DFT results

We ran DFT (PBEsol) on In3GaNAs3 (Amm2, No. 38) and found that its softest optical mode frequency at q = 0 (negative if unstable) is 23.73 cm-1.
When Fe2Se3 (R-3c, No. 167) is calculated with DFT (r2SCAN), the softest optical mode frequency at q = 0 (negative if unstable) is 128.4 cm-1.
When SrPdAuSi2 (I-4m2, No. 119) (-1.2% strain applied along the [110] axis) is calculated with DFT (r2SCAN), the softest optical mode frequency at q = 0 (negative if unstable) is 61.71 cm-1.
We ran DFT (PBEsol) on ordered GeS0.2Se0.4Te0.4 (Cm, No. 8) and found that its softest optical mode frequency at q = 0 (negative if unstable) is 46.94 cm-1.